First-principles data

Ge3Sb2SeS2Te3 (Cm) | LDA (remark: doubtful: it includes the strain energy of another functional's geometry) | enthalpy of formation: -0.10 eV/atom
GeSiTi$_{2}$ (P-6m2) | PBE | average Fermi velocity: 3.113 10⁵ m/s
1T-HfS2 (P-3m1), sheet, 2 layers | PBE+D3(BJ) | energy of cleavage: 0.42 J/m^2
HfTi2TaSi8 (Pm) | optB88-vdW | N(E) within ~0.4 eV of E$_{F}$: 0.366 states/eV per atom